gaseous CrO2(OH)⁻, triplet, anion of: hydroxodioxochromium / ωB97X-D3(BJ) / shortest central atom–ligand distance d(Cr–O) 1.611 Å / longest centre–ligand distance r_max(Cr–O) 1.888 Å / narrowest O–Cr–O angle 115 ° / maximum O-Cr-O angle 128 °